| Compound | Symmetry | Method | Result |
|---|---|---|---|
| Sc5PtIn4 | No. 123 | r2SCAN | field gradient Vzz (Pt) 6.58 ×10²¹ V/m²; field gradient's asymmetry (Pt) 0.00 |
| TaCrIr2 | No. 139 | r2SCAN | field gradient Vzz (Ta) -6.31 ×10²¹ V/m²; field gradient's asymmetry (Ta) 0.38; quadrupole coupling size (Ta) 483 MHz; highest NQR line (Ta) 102 MHz |
| La2Ni4AuSi3 | No. 115 | r2SCAN | field gradient Vzz (Au) 17.8 ×10²¹ V/m²; field gradient's asymmetry (Au) 0.00 |
| EuPtSb | No. 62 | r2SCAN | field gradient Vzz (Eu) -2.83 ×10²¹ V/m²; field gradient's asymmetry (Eu) 0.42; quadrupole coupling size (Eu) 61.7 MHz; highest NQR line (Eu) 17.9 MHz; field gradient Vzz (Pt) 9.66 ×10²¹ V/m²; field gradient's asymmetry (Pt) 0.39 |
| Sr3PtAg | No. 14 | r2SCAN | field gradient Vzz (Pt) -15.5 ×10²¹ V/m²; field gradient's asymmetry (Pt) 0.52 |
| K3AuI | No. 11 | r2SCAN+rVV10 | field gradient Vzz (Au) 15.4 ×10²¹ V/m²; field gradient's asymmetry (Au) 0.49; quadrupole coupling size (Au) 203 MHz; highest NQR line (Au) 106 MHz |
| Cs3Hg2SnBr9 | No. 164 | r2SCAN+rVV10 | field gradient Vzz (Hg) 0.74 ×10²¹ V/m²; field gradient's asymmetry (Hg) 0.00; quadrupole coupling size (Hg) 6.90 MHz; highest NQR line (Hg) 3.45 MHz |
| BaAu2Ga5 | No. 71 | r2SCAN | field gradient Vzz (Au) 7.86 ×10²¹ V/m²; field gradient's asymmetry (Au) 0.19 |
| Ir3In2S2 | No. 166 | r2SCAN | field gradient Vzz (Ir) -4.50 ×10²¹ V/m²; field gradient's asymmetry (Ir) 0.36; quadrupole coupling size (Ir) 88.7 MHz; highest NQR line (Ir) 45.3 MHz |
| LaPd2Au | No. 166 | r2SCAN | field gradient Vzz (Au) 28.7 ×10²¹ V/m²; field gradient's asymmetry (Au) 0.00; quadrupole coupling size (Au) 380 MHz; highest NQR line (Au) 190 MHz |
| Tb4OsBr4 | No. 15 | r2SCAN+rVV10 | field gradient Vzz (Os) 18.6 ×10²¹ V/m²; field gradient's asymmetry (Os) 0.02; quadrupole coupling size (Os) 388 MHz; highest NQR line (Os) 194 MHz |
| SrOs2P2 | No. 139 | r2SCAN | field gradient Vzz (Os) 23.3 ×10²¹ V/m²; field gradient's asymmetry (Os) 0.00 |
| Ba3RhPt6B2 | No. 166 | r2SCAN | field gradient Vzz (Pt) 19.8 ×10²¹ V/m²; field gradient's asymmetry (Pt) 0.86; field gradient Vzz (B) -0.13 ×10²¹ V/m² |
| Cs3CaHg2Cl9 | No. 164 | r2SCAN+rVV10 | field gradient Vzz (Hg) -0.074 ×10²¹ V/m²; field gradient's asymmetry (Hg) 0.00 |
| Pd4PtBi | C2/m | r2SCAN | field gradient Vzz (Pt) 16.6 ×10²¹ V/m²; field gradient's asymmetry (Pt) 0.03 |
| Cs2HgCdBr6 | P21/c | r2SCAN+rVV10 | field gradient Vzz (Hg) -12.7 ×10²¹ V/m²; field gradient's asymmetry (Hg) 0.58 |
| BaCa2LaIr | No. 123 | r2SCAN | field gradient Vzz (Ir) 26.4 ×10²¹ V/m²; field gradient's asymmetry (Ir) 0.00; quadrupole coupling size (Ir) 522 MHz; highest NQR line (Ir) 261 MHz |
| Hg3MnBr8 | No. 166 | r2SCAN+U+rVV10 | field gradient Vzz (Hg) 2.89 ×10²¹ V/m²; field gradient's asymmetry (Hg) 0.13; quadrupole coupling size (Hg) 27.1 MHz; highest NQR line (Hg) 13.6 MHz |
| AgAu5Sb6 | No. 12 | r2SCAN | field gradient Vzz (Ag) 0.89 ×10²¹ V/m² |
| TiPd2Pt | No. 123 | r2SCAN | field gradient Vzz (Pt) -14.5 ×10²¹ V/m²; field gradient's asymmetry (Pt) 0.00 |
| Rh2IrAu | No. 123 | r2SCAN | field gradient Vzz (Au) 5.77 ×10²¹ V/m²; field gradient's asymmetry (Au) 0.00; quadrupole coupling size (Au) 76.3 MHz; highest NQR line (Au) 38.2 MHz |
| Mg4AuGa | No. 166 | r2SCAN | field gradient Vzz (Au) -0.26 ×10²¹ V/m²; field gradient's asymmetry (Au) 0.00; quadrupole coupling size (Au) 3.40 MHz; highest NQR line (Au) 1.70 MHz |
| LaIr2B2C | No. 139 | r2SCAN | field gradient Vzz (C) -2.39 ×10²¹ V/m² |
| Na3Li3HgCl8 | No. 166 | r2SCAN | field gradient Vzz (Hg) 3.05 ×10²¹ V/m²; field gradient's asymmetry (Hg) 0.00; quadrupole coupling size (Hg) 28.5 MHz; highest NQR line (Hg) 14.3 MHz |